Computed values

## AsKS2 (space group P-3m1, no. 164)
SCAN results
electron effective mass: 0.23 m_e